Computed values

| compound | space group | functional | result |
|---|---|---|---|
| CaGaSi | P6₃/mmc | DFT-r2SCAN | bulk modulus 59 GPa |
| CsLi₅O₃ | Pmma | DFT-PBE | density 2.93 g/cm³; energy above competing phases 134 meV/atom; cohesive energy 3.58 eV/atom |
| Y3Rh4Si4 | I-43m | DFT-r2SCAN | density 6.52 g/cm³; cohesive energy 5.80 eV/atom; states at Fermi level 0.83 per eV per atom |
| K₂PdBrF₃ | Pmc2₁ | GW (G₀W₀@HSE06) | theoretical band gap 4.78 eV |